Calculated properties

When Al4BPAs4 (Imm2, no. 44) (same cell size and shape as Ga4BPAs4) is calculated with GW (G0W0@r²SCAN), the calculated smallest direct gap is 1.498 eV.
We ran mBJ on anti-La2O3-type Mg3N2 ((11-20) plane strained biaxially by +1.5%) and found that its hole mass (harmonic mean over directions) is 0.600 m_e.
We ran r2SCAN on Ni3Au3Sn2 (Pm, no. 6) ((001) plane strained biaxially by -0.8%) and found that its density of states within about 0.2 eV of the Fermi level is 0.490 states/eV per atom, its energy relative to the unstrained cell is 0.359 meV/atom and its mean in-plane stress, positive in tension is -0.759 GPa.
We ran PBEsol on CsIrF6 (R-3m, no. 166) and found that its volume is 18.3 Å³ per atom.
We ran LDA on ScGaAl2O6 (P-3m1) and found that its calculated band gap is 3.55 eV.
We ran MACE-MPA-0 (machine-learned potential) on RbInI4O12 (C2, no. 5) and found that its shear modulus (Hill average) is 8.61 GPa, its Young's modulus (Hill average) is 20.97 GPa, its Poisson's ratio (Hill average) is 0.217, its longitudinal speed of sound in a polycrystal is 2.354 km/s, its transverse speed of sound in a polycrystal is 1.415 km/s and its elastic Debye temperature is 173.7 K.
We ran vdW-DF on BaYPdNiO5 (P4mm) (on the lattice of BaYCuNiO5) and found that its density of states within about 0.2 eV of the Fermi level is 0.263 states/eV per atom.
When LaNiO6Br (P312, no. 149) (same cell size and shape as LaNiO6I) is calculated with PBEsol+SOC, the net magnetic moment is 0.22 μB per atom.
We ran LAK on Zr2CoNi (Amm2, no. 38) and found that its density of states within about 0.2 eV of the Fermi level is 0.829 states/eV per atom and its mean Fermi velocity is 2.910 10⁵ m/s.
When Ga2SeSTe (Cc, no. 9) is calculated with r2SCAN, the median energy of the optical transitions is 5.383 eV.
We ran r2SCAN on IrPdGe (P4/nmm, no. 129) (biaxially strained by +2% in the (100) plane, cell otherwise fixed) and found that its mean distance to the nearest neighbour is 2.436 Å, its shortest distance from Ir to its first shell of neighbours is 2.478 Å and its longest distance from Ir to its first shell of neighbours is 3.156 Å.
When CuNi2In2 (P-3m1, no. 164) is calculated with r2SCAN, the formation energy is -0.07 eV per atom.
We ran r²SCAN+rVV10 on MnFe3Co3 (Fmm2) and found that its net magnetic moment is 2.45 μB per atom.
When TaMo2 (P63/mmc) is calculated with PBEsol, the bulk modulus is 247 GPa.
When EuCu (P63/mmc, no. 194) is calculated with r2SCAN, the volume is 27.0 Å³ per atom.
We ran r2SCAN on RuNi3 (Pm-3m, no. 221) and found that its bulk modulus is 253 GPa.